Simulation summary

With r²SCAN, we obtain for CaPt2Si (space group P6222, no. 180) a density of 9.86 g/cm3, a decomposition energy ΔEd (compound minus competing phases) of 12 meV per atom, an atomization energy per atom of 5.60 eV atom⁻¹ and a DOS at EF of 0.38 per eV per atom.